Calculated properties

PBE predicts that the indium aluminum oxide InAlO3 (space group R3, #146) has a theoretical smallest direct gap of 2.799 eV. PBEsol gives the sodium lithium niobium oxide NaLiNb2O6 (space group R3, #146) (-2% uniaxial strain along [0001]) a theoretical smallest direct gap of 3.139 eV.